Within AM05, AgCu3Al3 (I4mm) (remark: doubtful: it includes the strain energy of another functional's geometry) is found to have a formation energy of -0.12 eV/atom. W3MoSi2 (Fmm2) was studied in TM (remark: doubtful: it includes the strain energy of another functional's geometry), where its formation energy equals -0.30 eV/atom. C8H24Cl2CuN4O8 (P-1) was studied in DFT (PBEsol), where its largest spin moment on one atom equals 0.549 μB. Ti5Nb (P6/mmm) was studied in MACE-MPA-0 (machine-learned potential), where its volume equals 17.3 Å³/atom. β-NiMn ((001) in-plane biaxial strain of +1%, no out-of-plane cell relaxation) was studied in PBEsol+DMFT, where its largest lasting moment of a d shell in the paramagnet equals 3.570 μB and its largest instantaneous moment of a d shell equals 3.715 μB. KFeTa2O6 (Fm-3m) was studied in MS2 (remark: not the ground state), where its spin polarisation near the Fermi level equals -75.00 % and its largest spin moment on one atom equals 3.074 μB. Ti3Ni2Ga3 (P-62m) was studied in MS1 (remark: doubtful: it includes the strain energy of another functional's geometry), where its formation energy equals -0.55 eV/atom. Within GW (G0W0 from PBE), L12 TiPd3 (Pm-3m) is found to have a calculated band gap of 0.00 eV. Within LAK, GeSc2Te4 (I-4m2) (remark: doubtful: it includes the strain energy of another functional's geometry) is found to have a formation energy of -0.77 eV/atom. Within r2SCAN meta-GGA, TaSiC2 (P3m1) ((0001) plane strained biaxially by +1.6%) is found to have a calculated band gap of 0.00 eV. Within r2SCAN+D3(BJ), Sr3Tl (P4/mmm) is found to have a mean Fermi velocity of 3.934 10⁵ m/s. Within DFT (PBEsol), Np2Rh2Zn (P4/mbm) is found to have a transverse speed of sound in a polycrystal of 1.528 km/s and an elastic Debye temperature of 193.8 K. Within DFT (PBEsol), Ga7N3Sb2As2 (P1) is found to have a reflectance at 589 nm of 41.28 %, a refractive index at 589 nm of 3.971, an extinction coefficient at 589 nm of 1.530, a refractive index at 193 nm of 1.467 and an extinction coefficient at 193 nm of 2.323. HfZr5C6 (C2/m) was studied in HSE06 hybrid DFT (remark: doubtful: it includes the strain energy of another functional's geometry), where its formation energy equals -1.02 eV/atom. Within HSE06 hybrid DFT, Pb2CrWO6 (Fm-3m) (uniaxial [110] strain of -1.6%) is found to have a largest spin moment on one atom of 2.660 μB. Within rVV10, C8H5BrN2O6 (P-1) is found to have a shear modulus (Hill average) of 5.78 GPa, a Young's modulus (Hill average) of 15.28 GPa and a Poisson's ratio (Hill average) of 0.322. Within LMBJ, Al6Pb5 (R-3c) is found to have a calculated band gap of 0.00 eV. BaScCuSe3 (Cmcm) (uniaxial [100] strain of +3%) was studied in SevenNet-l3i5 (machine-learned potential), where its energy relative to the unstrained cell equals 4.964 meV/atom and its uniaxial stress, positive in tension equals 2.152 GPa. Within DFT (PBEsol), VCo4Ge6 (I-42m) is found to have a spin polarisation near the Fermi level of 35.92 % and a largest spin moment on one atom of 2.134 μB. YPt2NiGa4 (R-3m) was studied in DFT (PBEsol), where its calculated band gap equals 0.00 eV. Within TM, Pb7S5Se2 (R-3m) (remark: doubtful: it includes the strain energy of another functional's geometry) is found to have a formation energy of -0.59 eV/atom. SiPdGe (Pnma) was studied in PET-OMat-S (machine-learned potential), where its formation energy equals -0.16 eV/atom. Within PET-OMat-S (machine-learned potential), HfTiZr4Si4 (P4/m) ((001) plane strained biaxially by -1%) is found to have a volume of 18.0 Å³/atom. Within r2SCAN meta-GGA, In3Ga3N2As4 (P3m1) is found to have a density of 5.791 g/cm³, a mean distance to the nearest neighbour of 2.299 Å, a lattice constant a of 3.899 Å, a lattice constant c of 19.19 Å and a mean distance from the N site to its 4 nearest neighbours of 2.251 Å. Within HSE12, ZnSiO3 ilmenite ((10-10) in-plane biaxial strain of +2%, no out-of-plane cell relaxation) is found to have a calculated band gap of 5.93 eV. CO2 (P42/mnm) was studied in DFT-LDA, where its lowest optical phonon at the zone centre (negative if imaginary) equals 112.8 cm⁻¹. RbIrS2 (P63/mmc) was studied in PET-OMat-S (machine-learned potential), where its lowest optical phonon at the zone centre (negative if imaginary) equals 35.32 cm⁻¹. Zr4Ir7Ge6 (Im-3m) was studied in DFT (PBEsol), where its density of states within about 0.4 eV of the Fermi level equals 0.302 states/eV per atom. WAu7 (Fm-3m) was studied in PBEsol+SOC, where its density of states within about 0.2 eV of the Fermi level equals 0.999 states/eV per atom. Ag5PdAl (P1) (pressure: 12 GPa) was studied in DFT-LDA, where its density of states within about 0.2 eV of the Fermi level equals 0.290 states/eV per atom. Within HSE06 hybrid DFT, CoSnTe (P21/c) (on the lattice of RhSnTe) is found to have a calculated smallest direct gap of 0.379 eV and a median energy of the optical transitions of 1.906 eV. Within HSE06 hybrid DFT, Cd3Zn3Se5Te (P3m1) ((0001) in-plane biaxial strain of +1.6%, no out-of-plane cell relaxation) is found to have a calculated band gap of 1.30 eV.